Simulation summary

CsBaP (Pbcn) was studied in r2SCAN+rVV10, where its energy of formation equals -0.89 eV per atom.
Within HSE06 hybrid DFT, Rb2ZnAlAs2Br (Cmme) is found to have a calculated band gap of 1.54 eV.